Calculated properties

Calculations on Mg on Al's site next to Zn on Al's site in wurtzite AlN (space group P63mc) (charge 0, spin 1, about Cs symmetry, nucleus: Al with 4 N at 1.84 to 1.92 Å, 3.84 Å from the atom with the most spin, mean of 2 alike) with HSE06 (remark: the isotropic part lacks core polarization) yield an isotropic ²⁷Al HFCC of -12.2 MHz and a ²⁷Al dipolar hyperfine coupling b (A$_{∥}$ = a$_{iso}$ + 2b) of 0.56 MHz. Calculations on a carbon dopant on an oxygen site next to a carbon dopant on an oxygen site (C$_{\mathrm{O}}$–C$_{\mathrm{O}}$) in corundum (aluminum oxide) (charge -1, spin 1/2, about C1 symmetry, nucleus: Al with 5 O at 1.85 to 2.05 Å and 1 C at 1.94 Å, 1.94 Å from the atom with the most spin) with HSE06 (remark: the isotropic part lacks core polarization) yield an isotropic ²⁷Al HFCC of -20.5 MHz and a ²⁷Al dipolar hyperfine coupling b (A$_{∥}$ = a$_{iso}$ + 2b) of 2.04 MHz.